Computed values

formula, space group, case, functional, remark, result, lab value
amorphous In-Zn oxide (In:Zn = 1:3), -, "H atom (neighbours Zn at 1.74 Å (which has 5 O), Zn at 1.84 Å (4 O); nearest O at 2.30 and 2.35 Å) with the most spin in its sphere at interstitial H (charge 0; as H on metal; nearest metals Zn at 1.7 Å, Zn at 1.8 Å, Zn at 2.8 Å, Zn at 2.9 Å and In at 2.9 Å)", HSE06 on r²SCAN geometries, a learned potential made the glass; the structure isn't a minimum in HSE06; this form is never the stable one in HSE06, ¹H Fermi contact hyperfine coupling 873 MHz; A_min(¹H) (hyperfine principal value of smallest magnitude) 869 MHz; principal value of A(¹H) with the second-largest magnitude 873 MHz; largest-magnitude principal value of the ¹H hyperfine tensor 876 MHz, -
NbN, "Fm-3m, No. 225", [100] tensile deformation with full transverse and shear relaxation, r2SCAN, "in r2SCAN the structure is unstable, or nearly so, even before it's strained", length of the most stretched Nb–N bond at 12.5% tensile strain 2.481 angstrom; length of the most stretched Nb–N bond at 15% tensile strain 2.536 angstrom, -
"SiOCH model surface of methylated a-SiO2 (2.8 Si-CH3/nm², 1.4 OH/nm²)", -, "reaction Ru(chd)(CO)3 → Ru(chd)(CO)2* + CO (Ru(chd)(CO)3 = tricarbonyl(1,3-cyclohexadiene)ruthenium) at a full inhibitor layer of acetic acid (bound by AcOH + OH* → C2H3O2* + H2O; 0.7 per nm²), at a gas pressure of 10 Pa, in a 1.45 nm² simulation cell", transition-state theory on optB88-vdW//r²SCAN+rVV10, not checked against measurements; one patch of a glass that a learned potential made; the slab may have a lower form; with estimated vibrations, "−k_B d ln k_des/d(1/T) of the gaseous product at 250 °C 0.30 eV; 250 °C desorption rate constant of the gaseous product, as log10(k/s⁻¹) 11.8", -
gas-phase oxidative addition CoCp(CO) + CH4 → CoH(CH3)Cp(CO), -, -, transition-state theory with Eckart tunneling on ωB97M-V//ωB97X-D3(BJ), "this method missed its lab check on rates; needs a change of spin, so may be far slower; may be far slower at low pressure", "log10 of the fraction of collisions leading to reaction at 100 °C (singlet path, high-pressure limit) -17.4; log10 of the fraction of collisions leading to reaction at 200 °C (singlet path, high-pressure limit) -14.7; log10 of the fraction of collisions leading to reaction at 300 °C (singlet path, high-pressure limit) -12.9; log10 of the fraction of collisions leading to reaction at 400 °C (singlet path, high-pressure limit) -11.7", -
the gas-phase protolysis GeCl4 + HI → GeCl3I + HCl, -, -, PBE0-D3(BJ)//ωB97X-D3(BJ), the same calculation in ωB97M-V missed its lab check on activation energies, ΔH‡(298 K) relative to separated reactants on the singlet surface 117.4 kJ mol⁻¹, -
monoclinic ZnGaInO4, "P2/m, No. 10", "technetium dopant on a gallium site, Ga and Zn ordered in rows, charge +3, spin 1/2, about Cs symmetry", DD-PBE0 on HSE06 geometries, -, net unpaired spin on all gallium atoms combined 0.01 electrons; net unpaired spin on all indium atoms combined 0.01 electrons; net unpaired spin on all oxygen atoms combined 0.28 electrons; net unpaired spin on all technetium atoms combined 0.70 electrons; net unpaired spin on all zinc atoms combined 0.00 electrons, -
OH/β-Si3N4(0001) with 6.0 NH2 and 6.0 NH per nm², -, 0.67 intact molecules per nm², r²SCAN+rVV10, "a self-trapped state could be lower; the gap nearly closes, so it's sensitive to the cell and method", net charge of the adsorbed species by Bader partitioning -0.76 e; ΔE_vac on adsorption 1.03 eV; size of the Hirshfeld-partitioned spin moment on the adsorbed species 0.00 μB, -
gas-phase reaction Ta(NEt2)5 + HF → TaF(NEt2)4 + HNEt2, -, -, transition-state theory on r²SCAN-D4//PBE0-D3(BJ), not checked against measurements; the barrier from the reactants' complex may be much higher, decadic logarithm of the rate per molecule (s⁻¹) at T = 200 °C with 100 Pa of the co-reactant 2.6; decadic logarithm of the rate per molecule (s⁻¹) at T = 300 °C with 100 Pa of the co-reactant 2.6; decadic logarithm of the rate per molecule (s⁻¹) at T = 400 °C with 100 Pa of the co-reactant 2.5, -
antipolar orthorhombic (Pbca) HfO2 with La on 12.5% of the cation sites and F on 6.25% of the anion sites, -, "stress-free, one quasi-random Hf28La4O60F4 cell", LDA, not checked against measurements, smallest pseudocubic lattice constant 5.047 angstrom; intermediate edge length of the pseudocubic cell 5.104 angstrom; long-axis lattice parameter of the pseudocubic cell 5.235 angstrom, -
"WSi2 (C11b), (311) twin boundary", -, -, RPBE, not checked against measurements, σ_GB (grain boundary energy) 1.934 J m⁻², -
Si at the Ir(111)/bilayer graphene coincidence interface, -, "solute density one per 0.83 nm², 13:16 coincidence cell, 13.9° rotation, graphene strained by -0.5% and -0.5%", rev-vdW-DF2, "not checked against measurements; an idealized interface, with no sites tried inside the graphene", solute segregation energy to the lowest-energy site from a substitutional site in bulk Ir (negative if bound) -0.88 eV, -
amorphous GaZnO_x (Ga/Zn = 1/5), -, "O atom (neighbours Ga at 1.85 Å (which has 4 O), Zn at 1.88 Å (4 O), Zn at 1.91 Å (4 O)), pristine structure from quench run 2", LAK ΔSCF on r²SCAN geometries, not checked against measurements; a learned potential made the glass, O 1s BE shift vs. mean O BE of the defect-free film -0.03 eV, -
MgZn2-type LuOs2, -, -, r2SCAN, -, unit-cell parameter a 5.2427 angstrom; cell parameter along the c axis 8.7117 angstrom, "a = 5.254, c = 8.661 Å (C14)"
amorphous 2:2:1 indium-gallium-zinc oxide, -, "O atom (bonded to 2 Ga and 1 Zn at 1.85 to 2.13 Å), pristine structure from quench run 5", r²SCAN with semicore states, such values missed their lab check; a learned potential made the glass, ¹⁷O quadrupole coupling constant (C_Q) 5.41 MHz, -
reaction of aqueous HF2⁻ with Si(OSiH3)(SiH3)2-H (a cluster model of the native oxide on silicon) that breaks the Si-H bond, -, "associative attack at 1 molar etchant, with 3 more water molecules included explicitly", PBE0-D3(BJ)/SMD//B3LYP-D4, "this method missed its lab check; the change with temperature is unreliable; rough, as its top isn't a saddle", log10 of the reaction rate per bond in 1/s from the Eyring equation at 80 °C with 1 M etchant -1.6, -
vdW stack of 4 WSe2 monolayers in AbA/BcB/AbA/BaB registry, -, "stacking written from the bottom layer up, anion sites capitalized", LDA, not checked against measurements; the LDA lacks long-range dispersion, E_b per interface 12.79 meV/Å², -
substitutional N on the O site in amorphous In-Zn-O (In:Zn = 1:5), -, "O site, d(O–Zn) = 2.08, 2.08 Å and d(O–In) = 2.20, 2.31 Å in the pristine structure", HSE06, "a learned potential made the glass; not checked against measurements, and a related check on crystals missed; the RPA puts such levels lower in energy; one site in one model", (1+/1-) CTL below the CBM 0.73 eV, -
"Si(100)-(2×1) fully covered by NH2–Si–Si–H dimers, all oriented the same way within the row", -, "etch step (*Si)2(*SiH)Si(NH2) + HF(g) → (*Si)2(*SiH)SiF + NH3(g) (HF replacing NH2), simulation cell of 1.18 nm²", HSE06-D3(BJ)//r²SCAN+rVV10, "its k-points omit Γ, so the gap may be too wide", "computed initial thin-slab band gap including surface states 1.96 eV; HOMO level of the slab before the etch step (E_vac = 0) -4.84 eV; position of the slab's lowest empty level prior to reaction, with the vacuum level set to zero -2.87 eV; computed electronic gap of the thin product slab (surface states included, no gas-phase products present) 1.99 eV; highest occupied energy level of the slab relative to vacuum after the reaction step and removal of any gaseous product -5.05 eV; vacuum-referenced energy of the slab's lowest unoccupied state after reaction and desorption of any volatile product -3.07 eV", -
"MeOH adsorbed on fluorinated anatase TiO2(101), with 5.2 terminal F and 5.2 bridging F per nm²", -, 0.86 intact molecules per nm², ωB97M-V//r²SCAN+rVV10, not checked against measurements, "adsorption energy, negative when adsorption is favourable -0.54 eV", -
interstitial H in amorphous In-Zn oxide (In:Zn = 5:1), -, 174-atom sample no. 4, DD-PBE0 + transition-state theory with r²SCAN prefactors, "a learned potential made the glass; the activation energy is too high, to judge by measurements", "defect diffusivity at 100 °C in charge state +1, as log10(D in cm²/s) -19.3; defect diffusivity at 200 °C in charge state +1, as log10(D in cm²/s) -15.6; defect diffusivity at 300 °C in charge state +1, as log10(D in cm²/s) -13.2; defect diffusivity at 400 °C in charge state +1, as log10(D in cm²/s) -11.5", -
interstitial nitrogen in a stack of amorphous HfO2 sandwiched between Ru(0001) electrodes, -, "1.0 Å from the outermost atomic plane of the electrode at interface 1, 10.5×10¹³ cm⁻²", PBEsol, one site in one model, "electron transfer to the electrode from the defect (QTAIM/Bader), number of electrons -1.01; Bader effective charge of the N atom (negative = electrons gained) -1.12 e", -
gas-phase reaction RuOF → RuO + F, -, -, r²SCAN-D4//PBE0-D3(BJ), not checked against measurements; a ground state's spin is unsure; spin-orbit coupling is treated only roughly, reaction enthalpy at 298 K 439.5 kJ mol⁻¹, -
NiAl, "Pm-3m, No. 221", "oxygen hopping between interstitial positions, at the highest-energy saddle point for 3D diffusion, O coordinated by 3 Al and 2 Ni", r2SCAN, -, d_min(O-Al) 1.82 angstrom; d_min(O-Ni) 1.89 angstrom; distance from O to the nearest ideal Ni lattice site 1.47 angstrom; O hop length 1.00 angstrom, -
"Si0.5Ge0.5(100)-(2×1), with one H on each dimer atom versus amorphous HfO2 with 6.7 OH per nm²", -, "initial uptake of tetrakis(dimethylamido)hafnium with no inhibitor, precursor pressure of 10 Pa", transition-state theory on HSE06-D3(BJ)//r²SCAN+rVV10 (no better than guessing on published processes), "r2SCAN+rVV10 missed its lab check on sticking probabilities; first steps on ideal surfaces, not a film's selectivity; one patch of a glass that a learned potential made; this approach missed its lab check on selectivity; uptake on H-terminated SiGe may be too low", log10 of the uptake rate on H-terminated SiGe over that on HfO2 (150 °C) -1.6; log10 of the uptake rate on H-terminated SiGe over that on HfO2 (250 °C) -2.5; log10 of the uptake rate on H-terminated SiGe over that on HfO2 (350 °C) -3.1, -